Simulation summary

We ran rev-vdW-DF2 on the CH(ads) layer on MoSi2(110) (tetragonal phase, Mo/Si-term.) (lateral cell area: 1.25 nm²) (remark: not checked against measurements) and found that its integral formation energy per adsorbate at 0.8 nm⁻², CH4(g)/H2(g) references is 0.30 eV, its integral formation energy per adsorbate at 2.4 nm⁻², CH4(g)/H2(g) references is 0.44 eV, its integral formation energy per adsorbate at 5.6 nm⁻², CH4(g)/H2(g) references is 0.85 eV, its integral formation energy per adsorbate at 6.4 nm⁻², CH4(g)/H2(g) references is 1.03 eV and its integral formation energy per adsorbate at 8.0 nm⁻², CH4(g)/H2(g) references is 1.37 eV.
We ran optB88-vdW//rev-vdW-DF2 on atomic Al on the Al/Ni-terminated NiAl(110) surface (lateral cell area: 0.94 nm²) (remark: not checked against measurements; lies above a mixture of thinner and denser layers in rev-vdW-DF2) and found that its mean formation energy per adsorbate at 4.3 per nm², against Al(s) is -0.11 eV, its mean formation energy per adsorbate at 6.4 per nm², against Al(s) is -0.19 eV, its mean formation energy per adsorbate at 8.5 per nm², against Al(s) is -0.24 eV and its mean formation energy per adsorbate at 10.7 per nm², against Al(s) is -0.28 eV.
When the CH3O adsorbate layer on the mixed Ni–Si termination of NiSi(010) (axis convention b < a < c) (lateral cell area: 1.16 nm²) is calculated with optB88-vdW//rev-vdW-DF2 (remark: not checked against measurements; the surface itself rearranges), the coverage-dependent average formation energy per adsorbate, θ = 8.7 nm⁻², relative to CH4, H2O and H2 in the gas phase is 0.01 eV and the coverage-dependent average formation energy per adsorbate, θ = 9.5 nm⁻², relative to CH4, H2O and H2 in the gas phase is 0.15 eV.
When an adlayer of atomic O on Si-terminated Mo5Si3(110) (1.01 nm² cell) is calculated with RPBE//rev-vdW-DF2 (remark: not checked against measurements; the surface itself rearranges; at best metastable in rev-vdW-DF2), the mean reaction energy per adsorbate for forming the adlayer from O2(g), at 23.9 nm⁻² is -2.73 eV.
We ran RPBE//rev-vdW-DF2 on an adsorbed layer of OH on Si-terminated Mo3Si(110) (lateral cell area: 1.35 nm²) (remark: not checked against measurements; lies above a mixture of thinner and denser layers in rev-vdW-DF2) and found that its integral formation energy per adsorbate at 3.0 nm⁻², H2O(g)/H2(g) references is -0.49 eV and its integral formation energy per adsorbate at 5.9 nm⁻², H2O(g)/H2(g) references is -0.43 eV.
We ran r²SCAN+rVV10//rev-vdW-DF2 on atomic Co on the Co/Si-terminated CoSi2(110) surface (lateral cell area: 1.21 nm²) (remark: not checked against measurements; lies above a mixture of thinner and denser layers in rev-vdW-DF2; may include the slab's own magnetism; may be far too high, as forms that rebuild the surface were set aside) and found that its mean formation energy per adsorbate at 17.3 per nm², against Co(s) is 0.23 eV.
We ran r²SCAN+rVV10//rev-vdW-DF2 on surface-bound CH on the Al-terminated (001) plane of theta-phase CuAl2 (lateral cell area: 1.46 nm²) (remark: not checked against measurements; the surface itself rearranges) and found that its integral formation energy per adsorbate at 2.7 nm⁻², CH4(g)/H2(g) references is 0.69 eV, its integral formation energy per adsorbate at 5.5 nm⁻², CH4(g)/H2(g) references is 0.67 eV, its integral formation energy per adsorbate at 6.2 nm⁻², CH4(g)/H2(g) references is 0.79 eV, its integral formation energy per adsorbate at 6.8 nm⁻², CH4(g)/H2(g) references is 0.87 eV, its integral formation energy per adsorbate at 8.2 nm⁻², CH4(g)/H2(g) references is 1.00 eV and its integral formation energy per adsorbate at 8.9 nm⁻², CH4(g)/H2(g) references is 1.06 eV.
We ran RPBE//rev-vdW-DF2 on CN* on Ru(10-15) (lateral cell area: 1.35 nm²) (remark: the surface itself rearranges; a forced packing, past saturation) and found that its coverage-dependent average formation energy per adsorbate, θ = 17.7 nm⁻², relative to CH4, NH3 and H2 in the gas phase is 3.65 eV.